First-principles data

crystal, space group, case, method, energy relative to the C222 order with 67% unlike pairs [meV/atom]
TiSi2O6, #21, "ordered, space group P2, 67% unlike pairs", SevenNet-l3i5 (machine-learned potential), -0.001